formula; theory; r(Zr–F) of the reacting bond in the first reactant [Å]; Zr-F Mayer BO (reacting bond, reactant 1); Hirshfeld atomic charge on zirconium in reactant 1 [e]; length of the germanium–hydrogen bond that reacts in the second reactant [Å]; Mayer bond order in reactant 2 of the Ge–H bond involved in the reaction; Hirshfeld (stockholder) charge of germanium in the second reactant [e]
gas-phase ligand-exchange reaction ZrF4 + GeH4 → ZrHF3 + GeH3F; ωB97X-D3(BJ); 1.90; 0.92; 1.06; 1.53; 0.96; 0.24